First-principles data

DFT (r2SCAN) run on c-BN, Be-for-B substitution adjacent to a C-for-N substitution, charge -1, C3v symmetry, atom: the defect's C, with 3 B and 1 Be as neighbours finished: Einstein wavenumber ν̃_E in the stiffest direction with the remaining atoms held fixed = 992 1/cm, single-atom vibrational frequency along the axis of intermediate stiffness with all other atoms frozen = 981 1/cm, Einstein-oscillator wavenumber ν̃_E for one atom vibrating along its axis of smallest force constant in an otherwise rigid lattice = 803 1/cm